Simulation summary

Zr(NMe2)4 adsorbed on bare TiN(100) (molecularly adsorbed at 0.86 per nm²) was studied in r2SCAN+rVV10, where its shortest bond from adsorbate N to surface Ti equals 2.28 Å, its shortest bond from adsorbate Zr to surface N equals 2.34 Å, its largest change in Zr-N bond length on adsorption equals 0.166 Å, its largest change in C-N bond length on adsorption equals 0.023 Å and its largest change in C-H bond length on adsorption equals 0.015 Å.
Within RPBE//r2SCAN+rVV10, the reaction Zr* + 4 F* + 3 Hacac(g) → Zr vacancy + ZrF(acac)3(g) + 3 HF(g) at a top Zr atom (originally bonded to 6 F) on ZrF4 (β polymorph), (100) surface (1.54 nm^2 surface supercell) (remark: r2SCAN+rVV10 missed its lab check on which materials etch) is found to have an overall reaction energy per atom removed of 1.71 eV.
the gas-phase ion-pair formation e⁻ + CuClBr → CuBr⁺ + Cl⁻ + e⁻ was studied in CCSD(T)//ωB97X-D3(BJ) (remark: not checked against measurements), where its thermochemical threshold energy at 0 K equals 8.50 eV.
A nitrogen–phosphorus defect pair (N_i–P_N) in wurtzite gallium(III) nitride [P63mc] (charge -1, atom: Ga with 3 N at 1.93 to 1.96 Å and 1 P at 2.14 Å, 2.1 Å from the defect) was studied in PBEsol ΔSCF on r2SCAN geometries (remark: such values missed their lab check, which had only other elements), where its core-level Ga 2p binding-energy shift (relative to the perfect crystal) equals -0.71 eV.
The reaction MoCl5 → MoCl5* (between the inhibitors) at a full inhibitor layer of acetic acid (bound by AcOH → C2H3O2* + ½ H2; 6.8 per nm²), less one molecule per cell, on bare Co(0001) (1.47 nm² cell, gas at 10 Pa) was studied in transition-state theory on rev-vdW-DF2//r2SCAN+rVV10 (remark: not checked against measurements; from a constrained structure, not a true saddle; other bonds change too; the adsorbed precursor is ionized, so this holds only at about one per cell; the inhibitors move aside, over an unknown barrier; the product can fall back, so it assumes a further step that takes 1 s; the top may be a constrained point on the way into the layer; with estimated vibrations), where its log10 of the net rate per site in s⁻¹, ignoring competing reactions (250 °C) equals 4.1, its log10 of the net rate per site in s⁻¹, ignoring competing reactions (400 °C) equals 1.5 and its log10 of the net rate per site in s⁻¹, ignoring competing reactions (550 °C) equals -1.3.
Within ωB97M-V//ωB97X-D3(BJ), gaseous ZnMeI (name: iodo(methyl)zinc) (remark: not checked against measurements) is found to have an adiabatic ionization energy of 9.27 eV and an adiabatic electron affinity of 0.37 eV.
Within r2SCAN ΔSCF, an In atom (with a share of the trapped electrons; neighbours O at 2.07, 2.18, 2.29 and 2.46 Å; nearest metal In at 2.87 Å; 3.53 Å from the defect) at interstitial H (charge -1; as a hydroxyl; nearest metals Zn at 2.6 Å, In at 2.8 Å, In at 2.9 Å, In at 3.1 Å and In at 3.1 Å) in amorphous InGaZnO_x (In/Ga/Zn molar ratio 5/1/3) (remark: not checked against measurements; a learned potential made the glass; metals trap two of the electrons, and in HSE06 such forms are almost never as stable as charge +1; includes a lasting rearrangement of the glass; without the cell's charged background, about 0.2 eV higher per unit of positive charge) is found to have a core-level In 3d binding-energy shift (relative to its element's mean in the defect-free film) of -0.11 eV.
Within HSE06, a vanadium substitutional on lanthanum in hexagonal lanthanum(III) oxide [P-3m1] (lowest-energy configuration for each charge state) (remark: not checked against measurements) is found to have a relaxation volume (charge +2, Fermi level at the valence band top) of 6.0 Å³, a relaxation volume (charge +2, Fermi level at the conduction band bottom) of 7.7 Å³, a slope of the formation energy with tensile biaxial strain in the (001) plane (charge +2, Fermi level at the valence band top) of 173 meV/% and a slope of the formation energy with tensile strain under uniaxial stress along [100] (charge +2, Fermi level at the valence band top) of 29 meV/%.
Within HSE06 on r2SCAN geometries, an O atom (bonded to 1 In, 1 Ga and 1 Zn; 2.79 Å from the defect) at an O vacancy holding one H (charge -1; as H on metal; the missing O was bonded to 2 In and 1 Ga; nearest metals Ga at 1.5 Å, In at 1.7 Å, In at 2.3 Å, Ga at 3.8 Å and In at 3.9 Å) in amorphous InGaZnO_x (In/Ga/Zn molar ratio 2/1/1) (remark: such values missed their lab check; a learned potential made the glass; metals trap two of the electrons, and in HSE06 such forms are almost never as stable as charge +1) is found to have a quadrupole coupling C_Q of ¹⁷O of 5.08 MHz.
The etch step (*Ge)(*GeH)2GeH + HF(g) → (*Ge)(*GeH)2GeF + H2(g) (HF replacing H) on H-terminated Ge(110) (one H per surface Ge atom) (supercell cross-section 1.36 nm²) was studied in HSE06-D3(BJ)//r2SCAN+rVV10 (remark: not checked against measurements), where its adsorption energy before reaction (negative if bound) equals -0.14 eV, its reaction energy (from the separated reactants to the separated products) equals -0.23 eV, its reaction energy (from the separated reactants to the adsorbed products, before desorption) equals -0.30 eV and its desorption energy of the gaseous product equals 0.06 eV.
3C-SiC (space group F-43m) doped with 3.0×10²¹ cm⁻³ As occupying 6.25% of the C sites (neutral dopants arranged periodically, fixed undoped r2SCAN cell, without spin-orbit interaction) was studied in HSE06 on r2SCAN geometries (remark: not checked against measurements), where its Fermi level above the conduction band edge (undoped host with as many electrons in jellium) equals 1.017 eV.
Te on As's site in zinc-blende GaAs [F-43m] (charge +1, no free-carrier scattering, 1e20 defects/cm³) was studied in r2SCAN + T-matrix and Boltzmann transport (remark: this method missed its lab check on dopants that give free carriers; the defect's scattering is probably a little low), where its lattice thermal conductivity at 300 K (free paths limited by boundaries to 20 nm) equals 6.23 W/(m K), its lattice thermal conductivity at 300 K (free paths limited by boundaries to 100 nm) equals 13.1 W/(m K) and its lattice thermal conductivity at 300 K (free paths limited by boundaries to 1000 nm) equals 23.3 W/(m K).
The reaction MoCl5 → MoCl4* + Cl* at a full inhibitor layer of dichlorodimethylsilane (bound by SiMe2Cl2 → SiC2H6* + 2 Cl*; 2.0 per nm²) on bare W(110) (1.48 nm² cell, gas at 10 Pa) was studied in transition-state theory on r2SCAN+rVV10 (remark: not checked against measurements; an unconfirmed saddle; the inhibitors move aside, over an unknown barrier; with estimated vibrations), where its log10 of the reverse rate constant in s⁻¹ (400 °C) equals 7.1 and its log10 of the reaction probability per collision (400 °C) equals 0.0.
the gas-phase reaction Te(OH) → Te + OH was studied in a collision-limit estimate on CCSD(T)//PBE0-D3(BJ) (remark: not checked against measurements; spin-orbit coupling is treated only roughly), where its log10 of an upper bound on the high-pressure rate constant in s⁻¹ (200 °C) equals -11.4, its log10 of an upper bound on the high-pressure rate constant in s⁻¹ (300 °C) equals -6.7 and its log10 of an upper bound on the high-pressure rate constant in s⁻¹ (400 °C) equals -3.4.
MoO2Cl2 adsorbed on a full inhibitor layer of chlorotrimethylsilane (bound by SiMe3Cl → SiC3H9* + Cl*; 2.0 per nm²) on clean Mo(110) surface (simulation cell cross-section 1.54 nm²) was studied in rev-vdW-DF2//r2SCAN+rVV10 (remark: not checked against measurements; the inhibitors move aside, over an unknown barrier), where its molecular adsorption energy (negative if bound) equals -3.67 eV.
Within r²SCAN, InAs (F-43m) with Te on 1.56% of the As sites (2.8×10²⁰ cm⁻³) (periodic array of neutral dopants, at the undoped r2SCAN+rVV10 lattice) (remark: not checked against measurements) is found to have a change from spin-orbit coupling in the Fermi level's depth in the band (undoped host with as many electrons in rigid bands) of -0.001 eV.
the gas-phase dissociation TeCl(OMe) → Te(OMe) + Cl was studied in r2SCAN-D4//ωB97X-D3(BJ) (remark: not checked against measurements), where its bond dissociation energy at 0 K equals 2.76 eV.
a pair of neutral C and Ni atoms in vacuum (lowest state found, V(r)/(Z_1Z_2e²/4πε_0r)) was studied in scalar-relativistic r2SCAN (remark: not checked against measurements), where its screening function (0.1 Å apart) equals 0.489, its screening function (0.125 Å apart) equals 0.425, its screening function (0.15 Å apart) equals 0.370, its screening function (0.2 Å apart) equals 0.280, its screening function (0.25 Å apart) equals 0.215 and its screening function (0.3 Å apart) equals 0.169.
The reaction AlCl3(g) + H* → AlCl2* + HCl(g) (exchange with a surface group; the molecule's Cl atom bonds to the surface group's H atom, and the rest of the molecule stays on the surface) at a surface Al atom on AlN(0001) with adsorbed H (0.75 ML H coverage, 1.00 nm² surface cell) was studied in RPBE//r2SCAN+rVV10 (remark: not checked against measurements; a higher saddle may lie on the way; a lower path may exist; the barrier may be largely the molecule's release from another site), where its activation barrier (from the adsorbed state) equals 2.39 eV, its transition-state energy (relative to the separated reactants) equals 0.75 eV and its reverse barrier (from the adsorbed products) equals 0.59 eV.
Within r2SCAN+rVV10, rutile TiO2 with 1 Sr for Ti and 2 F for O in 16 formula units (lowest arrangement found, stress-free, space group P1, the ideal rutile cell's axes a ≤ b) (remark: this method missed its lab check; the rutile cell can't hold a distortion that may lower it; undoped rutile TiO2 comes out much too soft) is found to have a soft-mode frequency along a of 34 cm-1, a soft-mode frequency along b of 34 cm-1, a soft-mode frequency along c of 75 cm-1, a soft-mode share of the ionic permittivity along a of 0.77, a soft-mode share of the ionic permittivity along b of 0.80 and a soft-mode share of the ionic permittivity along c of 0.39.
Within HISS, a vacancy–germanium defect pair (v_C–Ge_C) in diamond (carbon) (spin magnetic moments of 1 and 2 μB in charge states +1 and 0, respectively) is found to have a mass-weighted displacement ΔQ between the charge states (+1/0) of 0.41 amu^½ Å and a largest displacement of an atom between the charge states (+1/0) of 0.04 Å.
the aqueous Ge(OGeH3)(OH)2-OGeH3 + HCl reaction (Ge–O cleavage, GeO2 cluster model) (explicit solvation by 3 extra waters, 1 molar etchant in preassociated form, associative channel) was studied in ωB97M-V/SMD//B3LYP-D4 (remark: this method missed its lab check; the change with temperature is unreliable), where its Gibbs energy barrier at 80 °C (largest rise from the reactants or any minimum reached first) equals 29.5 kJ/mol and its log10 of the Eyring rate per bond in s⁻¹ (80 °C, 1 mol/L of preassociated etchant) equals 8.5.
C on Si's site with added H near the interface of HfO2/SiO2 on Si0.75Ge0.25(001) strained to Si (depth 3.1 Å in Si0.75Ge0.25 from interface 1, upper Si0.75Ge0.25(001)/SiO2 interface) was studied in r²SCAN (remark: one site in one model; the same calculation in HSE06 missed its lab check), where its transition level above valence band of Si0.75Ge0.25 (0/-1) equals 0.46 eV.
Within a collision-limit estimate on r2SCAN-D4//PBE0-D3(BJ), the gas-phase reaction TaF5 → TaF4 + F (remark: not checked against measurements) is found to have a log10 of an upper bound on the high-pressure rate constant in s⁻¹ (200 °C) of -46.8, a log10 of an upper bound on the high-pressure rate constant in s⁻¹ (300 °C) of -35.5 and a log10 of an upper bound on the high-pressure rate constant in s⁻¹ (400 °C) of -27.6.